Q: What does r2SCAN+rVV10 give for Cr$_3$MoSe$_8$ in Pm?
A: The number of 3d electrons per chromium atom in filled states is 5.0, the occupied Cr 3d band center relative to the Fermi level is -2.29 eV, the number of 4d electrons per molybdenum atom in filled states is 5.2, the occupied Mo 4d band center relative to the Fermi level is -2.93 eV, the number of 4p electrons per selenium atom in filled states is 4.3 and the occupied Se 4p band center relative to the Fermi level is -3.20 eV.